We ran optB88-vdW on the Y_Sc defect in BaScTe3 [P-1] (1 in 6) (remark: doubtful: it includes the strain energy of another functional's geometry) and found that its energy of substitution is -0.56 eV. When the Zn_Mg defect (next to 4 Ag and 2 Mg) in Sr2Mg3Ag2 [C2/m] (1 in 12) is calculated with MS0 (remark: doubtful: it includes the strain energy of another functional's geometry), the energy of substitution is 0.12 eV. We ran PET-OMAD-S (machine-learned potential) on Na substituting for In in Nb3In [Pm-3n] (1 in 8) and found that its energy of substitution is 3.28 eV. We ran MACE-MPA-0 (machine-learned potential) on N substituting for C in Ti4AuZnC2 [P-6m2] (1 in 8) and found that its energy of substitution is -1.78 eV. When the As_Al defect in MnAl [Pm-3m] (1 in 16) is calculated with r²SCAN+rVV10, the energy of substitution is 1.23 eV. We ran LDA on the Mn_Si defect (site 3 of 3) in beta′-Mg9Si5 (1 in 10) (remark: doubtful: it includes the strain energy of another functional's geometry) and found that its energy of substitution is 3.08 eV. We ran PET-MAD-S 1.6 (machine-learned potential) on the Nb_Sc defect in ScCuIn [P6_3/mmc] (1 in 12) and found that its energy of substitution is 1.40 eV. When the N_S defect in Pd3In2S2 [R-3m] (1 in 8) is calculated with SevenNet-l3i5 (machine-learned potential), the energy of substitution is 2.23 eV. When the Al_Zn defect in Hf2PdZnGe2 [Pmc2_1] (1 in 4) is calculated with PBEsol, the energy of substitution is -0.27 eV. When Sc substituting for Au in delta-AuSn [P63/mmc] (1 in 16) is calculated with HSE06 (remark: doubtful: it includes the strain energy of another functional's geometry), the energy of substitution is -0.36 eV. When the Y_Sr defect in Sr2ScBiO6 [P2_1/c] (1 in 8) is calculated with LDA (remark: doubtful: it includes the strain energy of another functional's geometry), the energy of substitution is -1.71 eV. We ran vdW-DF3-opt2 on Ag substituting for Au (site 1 of 2) in Sr4Au3Bi [I4/mmm] (1 in 15) and found that its energy of substitution is 0.82 eV. We ran PET-OMat-S (machine-learned potential) on Co substituting for Zn in Ti2ZnN [P63/mmc] (1 in 8) and found that its energy of substitution is 0.62 eV. When As substituting for Se (site 4 of 5) in Hf2Zr2S3Se5 [P1] (1 in 10) is calculated with HSE06+D3(BJ) (remark: doubtful: it includes the strain energy of another functional's geometry), the energy of substitution is 2.43 eV. We ran PBEsol on the Si_Cu defect (site 1 of 2) in kesterite Cu2ZnSnSe4 [I-4] (1 in 8) and found that its energy of substitution is 1.93 eV. We ran PBEsol on Bi substituting for Nb in Nb3Ir [Pm-3n] (1 in 24) and found that its energy of substitution is 1.71 eV. We ran HSE06 on the Zn_Ag defect in K3Ag2F7 [Ccce] (1 in 4) (remark: doubtful: it includes the strain energy of another functional's geometry) and found that its energy of substitution is -4.48 eV. We ran PBEsol on the Ag_Fe defect in L12 Fe3Ga (1 in 24) and found that its energy of substitution is 1.13 eV. We ran PET-OMat-S (machine-learned potential) on the S_As defect (site 2 of 3) in In8As3Sb5 [Cm] (1 in 9) and found that its energy of substitution is -0.34 eV. When Be substituting for Ru in hcp Ru [P63/mmc] (1 in 36) is calculated with r2SCAN, the energy of substitution is 0.56 eV. When the N_O defect in rhombohedral double perovskite Ba2LaIrO6 (1 in 18) is calculated with r2SCAN, the energy of substitution is 3.84 eV. We ran PET-MAD-S 1.6 (machine-learned potential) on the Mg_In defect in Ag5In [R3m] (1 in 4) and found that its energy of substitution is -0.75 eV. We ran LDA on the In_Al defect (next to 3 P and 1 Si) in AlSiP [P3m1] (1 in 18) (remark: doubtful: it includes the strain energy of another functional's geometry) and found that its energy of substitution is 0.76 eV. We ran PET-OMat-S (machine-learned potential) on the Sr_Ca defect in Ca2YPt9 [C2/m] (1 in 6) and found that its energy of substitution is 0.37 eV.